DFT results

Fe3Ga4Zr2 (Fmmm); r2SCAN; resistivity times mean free path along worst axis 29.9 ×10⁻¹⁶ Ω m²; spin polarisation of current 45 %
Sr2CuPtO6 (I4/m); HSE06; sizes of the largest moments within atomic spheres (Cu) 0.86 μB; sizes of the largest moments within atomic spheres (Pt) 0.52 μB; sizes of the largest moments within atomic spheres (O) 0.25 μB